DFT results

| compound | space group | system | theory | net spin moment [μB per atom] |
|---|---|---|---|---|
| CdNiC₂O₆ | R3̄ | +2% (0001) biaxial strain | LDA | 0.2 |
| Nb2Co | Fmmm | - | PBEsol | 0.1 |